DFT results

amorphous Al2O3 with 7.2 F per nm², ligand transfer F* + B(CH3)3 → CH3* + BF(CH3)2, which hands CH3 to a top Al atom (originally bonded to 2 O and 2 F), 1.11 nm² cell | HSE06-D3(BJ)//r2SCAN+rVV10 (remark: not checked against measurements; one patch of a glass that a learned potential made; the surface is metastable, as it has a lower form) | reactant adsorption energy before reaction (negative means binding) -0.49 eV | net reaction energy including product desorption, relative to the separated reactants 0.20 eV | energy of reaction from the isolated reactants to the adsorbed products, without desorption -0.01 eV | desorption energy of the product molecule 0.21 eV